Mn₂AlAs₃ in P-6m2, at 9 GPa; r²SCAN; DOS within ~0.2 eV of EF: 0.738 states/eV per atom; spin polarisation of the electronic states near the Fermi level: -38.81 %; maximum local spin moment: 2.553 μ_B
CdSnPCl in P3m1; rev-vdW-DF2; DOS within ~0.2 eV of EF: 0.191 states/eV per atom